Compound & Space group & Case & Theory & Remark & Result \\
\hline
zinc-blende GeSi & - & Ba$_\text{Ge}$ & HSE06 & a charge may not be stable; not converged with the cell's size & (-/2-) CTL above the VBM 0.83 eV; (-/2-) CTL below the CBM 0.26 eV \\
In-Ga-Zn oxide (amorphous, 1:2:1 metal atomic ratio) & - & O atom (bonded to 1 In and 2 Ga at 1.84 to 2.13 Å), quenched sample no. 2, free of defects & HSE06 on r2SCAN geometries & such values missed their lab check; a learned potential made the glass & nuclear quadrupole coupling constant C_Q of ¹⁷O 4.57 MHz \\
β-trisilicon tetranitride & P6$_{3}$/m & Re$_\text{Si}$, spin magnetic moments of 2 and 1 μB in charge states -5 and -6, respectively & r2SCAN & an unsure charge correction; such energies were too low in their lab check & vertical photoionisation energy for electron release from charge state -6 0.83 eV; classical (Franck-Condon) emission energy for radiative hole capture at charge -6 4.16 eV \\
aqueous speciation reaction [CrO$_{2}$(OH)$_{2}$] + HF = [CrO$_{2}$F(OH)] + H$_{2}$O & - & - & PBE0-D3(BJ)/SMD//B3LYP-D4 with no outer waters & not checked against measurements, and ωB97M-V/SMD's mean absolute error on binding constants is 8.1 log units & common logarithm of the reaction equilibrium constant at 25 °C 1.0 \\
zinc-blende boron monoarsenide & - & Sb$_\text{As}$, charge state q = 0 & PBEsol (partly with r2SCAN force constants) + T-matrix and Boltzmann transport & the same calculation in r2SCAN missed its lab check & κ$_{ph}$ (T = 300 K, n$_{def}$ = 1 × 10¹⁷ cm⁻³) 1240 W/m-K; κ$_{L}$ at 300 K with 1 × 10¹⁸ defects/cm³ 1150 W/m-K; phononic thermal conductivity at 300 K with 1 × 10¹⁹ defects per cubic centimetre 695 W/m-K; k$_{ph}$ (300 K, defect conc. 1e20 cm⁻³) 222 W/m-K; κ$_{ph}$ (T = 300 K, n$_{def}$ = 1 × 10²¹ cm⁻³) 78.8 W/m-K \\
amorphous SiO$_{2}$ with a methylated surface, used as a model of SiOCH, having 2.8 Si-CH$_{3}$ and 1.4 OH per square nanometer & - & reaction O-H* + SiMe2(C2H4CF3)(NMe2) → O-SiMe2(C2H4CF3)* + HNMe2 (SiMe2(C2H4CF3)(NMe2) = (dimethylamino)dimethyl(3,3,3-trifluoropropyl)silane), supercell area of 1.45 nm² & ωB97M-V//r2SCAN+rVV10 & not checked against measurements; one patch of a glass that a learned potential made; the slab may have a lower form & ΔE, separated reactants → adsorbed products -1.63 eV; reaction energy from the separated reactants to the separated products -1.26 eV; ΔE$_{des}$ (gaseous product) 0.37 eV \\
the reaction MoCl* → Mo* + Cl* on Si-terminated tetragonal MoSi2(112) precovered with 7.3 Si per nm² & - & 1.24 nm² cell & harmonic transition-state theory on optB88-vdW//rev-vdW-DF2 & the same calculation in rev-vdW-DF2 missed its lab check on clean surfaces' barriers; the surface itself rearranges; the layer rearranges into a higher form than its reference, and a lower one may exist; the saddle has no imaginary mode on a rigid slab; the search may have missed a lower arrangement of the layer & decadic logarithm of the forward rate coefficient in s⁻¹ at 200 °C 8.7; decadic logarithm of the forward rate coefficient in s⁻¹ at 300 °C 9.3; decadic logarithm of the forward rate coefficient in s⁻¹ at 400 °C 9.8 \\
In-Ga-Zn oxide (amorphous, 1:3:2 metal atomic ratio) & - & O atom (bonded to 2 Ga and 1 Zn at 1.84 to 2.03 Å), quenched sample no. 7, free of defects & HSE06 on r2SCAN geometries & such values missed their lab check; a learned potential made the glass & nuclear quadrupole coupling constant C_Q of ¹⁷O 5.46 MHz \\
c-elemental silicon & - & (C$_\text{i}$ + S$_\text{Si}$) complex, spin magnetic moments of 1 and 0 μB in charge states +1 and 0, respectively & HSE06 & the same atoms are lower as another defect & ΔQ in the one-dimensional configuration coordinate diagram (+1/0) 0.96 amu^½ Å; max. atomic displacement, +1/0 0.07 Å \\
a-InZnO (In:Zn = 1:1) & - & Zn atom (bonded to 4 O at 1.89 to 2.01 Å), quenched sample no. 4, free of defects & LAK on r2SCAN geometries & such values missed their lab check; a learned potential made the glass & zinc-67 quadrupolar coupling C_Q 26.3 MHz \\
van der Waals stack of two oppositely oriented HfSe$_{2}$ monolayers in the AbC AcB arrangement & - & biaxial strain ε = +2%, site order: bottom to top, uppercase = anion & LDA & not checked against measurements & calculated bandgap 0.45 eV \\
the gas-phase ion-pair formation e⁻ + n-C3F7 → C3F6⁺ + F⁻ + e⁻ & - & parent molecule: heptafluoropropyl radical & B2GP-PLYP-D3(BJ)//ωB97X-D3(BJ) & not checked against measurements & thermochemical threshold E$_{th}$(0 K) 9.54 eV \\
Ge(111), with one H on each top Ge atom & - & etch step (*Ge)3GeH + HCl(g) → (*Ge)3GeCl + H2(g) (HCl replacing H), 1.25 nm² cell & r2SCAN+rVV10 & - & Ge-Cl distance at the transition state (a bond that the reaction forms) 2.86 Å; H-H distance at the transition state (a bond that the reaction forms) 0.85 Å; scissile Cl–H bond length in the transition structure 1.85 Å; scissile Ge–H bond length in the transition structure 1.94 Å; lower bound on the imaginary frequency of the transition state 705 cm^-1 \\
the gas-phase dissociative electron attachment e⁻ + AsI → As + I⁻ & - & - & ωB97M-V//ωB97X-D3(BJ) & not checked against measurements & thermochemical threshold E$_{th}$(0 K) -0.93 eV \\
bare Ru(0001) & - & reaction HfCl4 → HfCl4* (between the inhibitors) at a full inhibitor layer of ethanol (bound by EtOH → C2H5O* + ½ H2; 5.7 per nm²), 1.57 nm² cell & r2SCAN+rVV10 & not checked against measurements; the inhibitors move aside, over an unknown barrier & ΔE, separated reactants → adsorbed products -2.19 eV \\
dissociation of CuO(hfac)* into CuO* and hfac* on Cu(111) & - & hfac: hexafluoroacetylacetonate & rev-vdW-DF2 & - & breaking Cu-O bond distance at the TS 2.64 Å; imaginary frequency of the transition state (magnitude, rigid slab) 35 cm^-1; net Bader charge of the adsorbate at the transition state -1.41 e; E$_{ZPE}$(TS) − E$_{ZPE}$(IS) -0.04 eV \\
SiH$_{3}$Cl* → SiH$_{3}$* + Cl* on Mo(111) & - & - & harmonic transition-state theory on RPBE//rev-vdW-DF2 & it probably has a faster way to split & decadic logarithm of the forward rate coefficient in s⁻¹ at 200 °C 11.7; decadic logarithm of the forward rate coefficient in s⁻¹ at 300 °C 11.8; decadic logarithm of the forward rate coefficient in s⁻¹ at 400 °C 12.0; log10 of the backward rate constant in site⁻¹ s⁻¹ at 300 °C and unit coverages -4.5; log10 of the reaction probability per incident gas molecule at 300 °C 0.0 \\
gaseous tricarbonyl(nitrosyl)cobalt (Co(CO)3(NO)) & - & O atom (bonded to N), molecule in isolation & r2SCAN+rVV10 & - & interatomic distance between bonded O and N atoms 1.15 Å \\
NO/PtSi(011), Si-terminated, axes b < a < c & - & - & rev-vdW-DF2 & this method missed its lab check & E$_{ad}$ (negative = bound) -1.42 eV; E$_{form}$ (ref. NH$_{3}$(g), H$_{2}$O(g), H$_{2}$(g)) 2.80 eV \\
clean TiN(100) & - & inhibitor layer of chlorotrimethylsilane (bound by SiMe3Cl → SiC3H9* + Cl*), supercell area of 1.78 nm² & r2SCAN+rVV10 & this method missed its lab check on layers' densities and losses; its electronic state is in doubt & saturation coverage θ$_{sat}$ (filled until no sites remain or further molecules gain over 0.5 eV less than the first) 2.2 molecules per nm² \\
the reaction CoH(PF2)(PF3)* → CoH(PF2)* + PF3* on Al/Co-terminated CoAl(110) & - & - & optB88-vdW//rev-vdW-DF2 & the same calculation in rev-vdW-DF2 missed its lab check; an earlier saddle may be higher & forward activation barrier from the adsorbed reactant 0.72 eV \\
gaseous Ni(CO)2 & - & name: dicarbonylnickel & ωB97X-D3(BJ) & - & center–ligand internuclear distance R(Ni–C) 1.774 Å; C–Ni–C valence angle 145 degrees \\
the gas-phase ligand exchange Pt(acac)2 + Si2H6 → PtH(acac) + CH3C(O)CHC(CH3)OSiH2SiH3 & - & acac: acetylacetonate & ωB97X-D3(BJ) & - & reaction entropy change ΔS at 298 K and a pressure of 1 bar 73.8 J/(mol K); change in zero-point energy on reaction -3.2 kJ mol⁻¹ \\
Si (Fd-3m) with N on 3.12% of the Si sites (1.5×10²¹ cm⁻³) & - & periodic array of neutral dopants, at the undoped r2SCAN lattice, site symmetry 3m & r2SCAN & another form is close in energy, and other methods may prefer it & mean linear eigenstrain of the cell -0.937 %; ratio of linear lattice strain to dopant concentration, ε/N -6.05 Å³ \\
layered hexagonal (held flat) Al0.67Sc0.33N with Zn on 18.8% of the cation sites and compensating vacancies on 6.25% of the N sites & - & stress-free, one quasi-random Al23Sc16Zn9N45 cell & LDA & not checked against measurements & relative energy (wurtzite phase = 0) -6.7 meV per formula unit \\
reaction 1/2 Rh(s) + H2O2(g) → 1/2 RhO2(s) + H2O(g) & - & - & rev-vdW-DF2 & not checked against measurements & electronic contribution to the reaction energy -2.43 eV; free energy of reaction, ΔG$_{r}$, at 200 °C and a partial pressure of 1 bar for each gas -2.30 eV; free energy of reaction, ΔG$_{r}$, at 300 °C and a partial pressure of 1 bar for each gas -2.27 eV; free energy of reaction, ΔG$_{r}$, at 400 °C and a partial pressure of 1 bar for each gas -2.24 eV \\
gaseous Ge(vinyl)2⁺ & - & doublet, cation of: divinylgermanium & ωB97X-D3(BJ) & - & ZPE correction 2.301 eV \\
clean (100) face of TiN versus amorphous Si$_{3}$N$_{4}$ carrying 4.3 NH$_{2}$ and 4.3 NH groups per square nanometer & - & initial uptake of tricarbonyl(trimethylenemethane)ruthenium after the inhibitor CF3COOH (100 Pa; a layer with a one-molecule gap in each cell wherever it stays), p$_{precursor}$ = 10 Pa & transition-state theory on optB88-vdW//r2SCAN+rVV10 (no better than guessing on published processes) & r2SCAN+rVV10 missed its lab check on sticking probabilities; first steps on ideal surfaces, not a film's selectivity; one patch of a glass that a learned potential made; the limits are for a further step that takes 1 s or no time; the slab has a lower form; this approach missed its lab check on selectivity; uptake on Si3N4 is rough; uptake on TiN(100) is rough & lower bound on log₁₀(r_TiN(100)/r_Si$_{3}$N$_{4}$) at 150 °C -13.3; lower bound on log₁₀(r_TiN(100)/r_Si$_{3}$N$_{4}$) at 250 °C -13.3; lower bound on log₁₀(r_TiN(100)/r_Si$_{3}$N$_{4}$) at 350 °C -13.3; upper bound of the log10 uptake-rate ratio of TiN(100) to Si$_{3}$N$_{4}$ at 150 °C 4.6; upper bound of the log10 uptake-rate ratio of TiN(100) to Si$_{3}$N$_{4}$ at 250 °C 3.5; upper bound of the log10 uptake-rate ratio of TiN(100) to Si$_{3}$N$_{4}$ at 350 °C 2.6 \\
hydrogenated a-SiCN containing 39 atom % H (Si$_{36}$N$_{22}$C$_{28}$H$_{54}$ supercell) & - & one NO molecule, at the bottleneck in one periodic cell, closest contact 2.21 Å between N of the gas and H of the glass, opening centred 2.06 Å from the nearest atom of the undisturbed structure & r2SCAN+rVV10 & the glass is a bond-switching model; the search can miss sites where the gas takes an electron or reacts; the barrier is only a lower bound for its path; the top is approximate, as no saddle converged & jump distance 2.6 Å; largest net atomic displacement in the glass network on barrier crossing 0.7 Å; hopping barrier for that one jump from its shallower minimum, using coarser settings 0.01 eV; single-hop migration barrier from the deeper site (coarser settings) 0.25 eV \\
Ag in place of one Si atom 0.6 Å below the Ni-terminated δ-Ni2Si(100) surface & - & axes b < a < c & rev-vdW-DF2 & - & h_Ag above the clean-surface top atomic plane -0.03 Å; Ag offset from the lattice site 0.60 Å; closest silver–nickel contact distance 2.48 Å; Bader effective charge of Ag -0.13 e; maximum atomic displacement d$_{max}$ in the host 0.27 Å \\
V_O defect in the interface region of a-SiO$_{2}$ on a-InGaZnO$_{4}$ & - & 1.3 Å into the amorphous InGaZnO4 from interface 1, total charge +1, reaction: H in the O vacancy → the vacancy + H on a nearby anion & r2SCAN + transition-state theory with a kT/h prefactor & one path at one site in one model; not checked against measurements & log10 of the ZPE-corrected forward rate constant in s⁻¹ at 125 °C -3.9; log10 of the ZPE-corrected forward rate constant in s⁻¹ at 400 °C 3.2 \\
amorphous InGaZnO4 & - & O atom (bonded to 1 In, 1 Ga and 2 Zn; to 1 In, 1 Ga and 1 Zn without the defect; 3.44 Å from the defect) at an O vacancy (charge 0; the missing O was bonded to 3 In and 1 Zn; nearest metals Zn at 1.6 Å, In at 2.0 Å, In at 2.3 Å, In at 2.5 Å and Zn at 3.0 Å) & HSE06 on r2SCAN geometries & such values missed their lab check; a learned potential made the glass & nuclear quadrupole coupling constant C_Q of ¹⁷O 3.30 MHz \\